3R-InCuO$_2$ by DFT-r2SCAN -> energy of the cheapest swap of two unlike atoms 2.40 eV
rhombohedral Pb$_3$CaTe$_4$ in R-3m, elements: metals by DFT-r2SCAN -> energy of the cheapest swap of two unlike atoms -0.08 eV
orthorhombic Cu$_2$BaS$_2$ by r2SCAN+rVV10 -> energy of the cheapest swap of two unlike atoms 3.58 eV
Zr2Co in I4/mcm by DFT-r2SCAN -> energy of the cheapest swap of two unlike atoms 2.21 eV